We ran HSE06 hybrid DFT on the (100) surface of Cs2PdTe2 (Immm) (8.1 Å film) and found that its computed VBM–CBM gap is 0.68 eV. We ran r2SCAN meta-GGA on the (10-10) surface of MgAu2AgAl2 (P-3m1, #164) (11.6 Å film) and found that its computed VBM–CBM gap is 0.00 eV.